## SnO2 (tin dioxide) [P42/mnm], rutile-type structure, in tension along [110], other stresses relaxed
DFT-r2SCAN results
remark: this method missed its lab check; in r2SCAN an instability sets in before the peak
ideal tensile strength (first maximum of the true stress): 26.6 GPa
ideal strength to Young's modulus ratio: 0.074

## AlN [P63mc], ordered alloy with Te on 1 of 8 N sites, wurtzite structure, neutral Al8N7Te cell of symmetry P3m1, in tension along [0001], other stresses relaxed
RPBE results
remark: not checked against measurements; the structure may change to another form before the highest stress; earlier instabilities weren't tested; the guest probably rearranges at a first, lower peak
ideal tensile strength (a later, higher peak of the true stress): 20.3 GPa

## Mo3Si (trimolybdenum silicide) [Pm-3n], Cr3Si-type structure, in tension along [111], other stresses relaxed
RPBE results
remark: the same calculation in r2SCAN missed its lab check
ideal tensile strength (first maximum of the true stress): 28.5 GPa

## Ru [P63/mmc], ordered alloy with Sc on 1 of 16 Ru sites, neutral Ru15Sc cell of symmetry P-6m2, in tension along [0001], other stresses relaxed
RPBE results
remark: not checked against measurements; earlier instabilities weren't tested; the pure host has one before its peak
ideal tensile strength (first maximum of the true stress): 28.0 GPa
engineering tensile strain at peak stress: 13.7 %
solute-induced relative change in the host's ideal strength in tension: -29.8 %

## Os (osmium) [P63/mmc], in tension along [10-10], other stresses relaxed
DFT-r2SCAN results
remark: this method missed its lab check; in r2SCAN an instability sets in before the peak
ideal tensile strength (first maximum of the true stress): 53.1 GPa
ideal strength to Young's modulus ratio: 0.077

## ZnSe [F-43m], in tension along [110], other stresses relaxed
RPBE results
remark: the same calculation in r2SCAN missed its lab check
ideal tensile strength (first maximum of the true stress): 7.83 GPa

## TaAl3 (tantalum trialuminide) [I4/mmm], D022 structure, under a constant hydrostatic pressure of 4 GPa, in tension along [001], other stresses relaxed, stress and strain counted from the hydrostatic state
RPBE results
remark: not checked against measurements; in r2SCAN an instability sets in before the peak
ideal tensile strength (first maximum of the true stress): 32.5 GPa
engineering tensile strain at peak stress: 25 %

## NbAl3 (niobium trialuminide) [I4/mmm], D022 structure, under a constant hydrostatic tension of 2 GPa, in tension along [001], other stresses relaxed, stress and strain counted from the hydrostatic state
RPBE results
remark: not checked against measurements; in r2SCAN an instability sets in before the peak
ideal tensile strength (first maximum of the true stress): 26.0 GPa
engineering tensile strain at peak stress: 22.5 %

## Rh2Si [Pnma], Co2Si-type structure, axes b < a < c, in tension along [001], other stresses relaxed
DFT-r2SCAN results
remark: this method missed its lab check
ideal tensile strength (first maximum of the true stress): 11.2 GPa
ideal strength to Young's modulus ratio: 0.071

## HfSi2 (hafnium disilicide) [Cmcm], C49 structure, axes c < a < b, in tension along [010], other stresses relaxed
DFT-PBEsol results
remark: the same calculation in r2SCAN missed its lab check
ideal tensile strength (first maximum of the true stress): 19.6 GPa

## GaSb (gallium antimonide) [F-43m], in tension along [221], other stresses relaxed
HSE06 on r2SCAN geometries results
remark: the same calculation in r2SCAN missed its lab check; a rough estimate, from a coarse k-mesh
ideal tensile strength estimated at the r2SCAN peak strain: 9.91 GPa

## TiN (titanium nitride) [Fm-3m], ordered alloy with Cr substituting for 1 of 8 Ti atoms, neutral Ti7CrN8 cell of symmetry Fm-3m, in tension along [100], other stresses relaxed
DFT-r2SCAN results
remark: not checked against measurements; the structure may change to another form before the highest stress; the magnetic moment jumps along the path; earlier instabilities weren't tested; the pure host has one before its peak; the guest probably rearranges at a first, lower peak
ideal tensile strength (a later, higher peak of the true stress): 28.8 GPa

## VAl3 (vanadium trialuminide) [I4/mmm], D022 structure, in tension along [110], other stresses relaxed
DFT-r2SCAN results
remark: this method missed its lab check
ideal tensile strength (first maximum of the true stress): 25.5 GPa
ideal strength to Young's modulus ratio: 0.081

## CoAl (cobalt aluminide) [Pm-3m], in tension along [211], other stresses relaxed
DFT-r2SCAN results
remark: this method missed its lab check; run without spin, though a magnetic state lies lower at the highest stress
ideal tensile strength (first maximum of the true stress): 27.7 GPa
ideal strength to Young's modulus ratio: 0.078

## H at interstitial positions of the Σ5 (310)[001] symmetric tilt grain boundary in fcc Cu, one H atom per 0.20 nm² of boundary, pulled along its normal at 0 K with the lateral lattice held, 40-site bicrystal 3.6 Å across at its narrowest with boundaries 12 Å apart
DFT-PBEsol results
remark: not checked against measurements; usually a few % past an instability
ideal tensile strength (ITS, max. normal stress): 17.2 GPa

## TaSi2 (tantalum disilicide) [P6222], C40 structure, in tension along [10-10], other stresses relaxed
RPBE results
remark: the same calculation in r2SCAN missed its lab check
ideal tensile strength (first maximum of the true stress): 22.8 GPa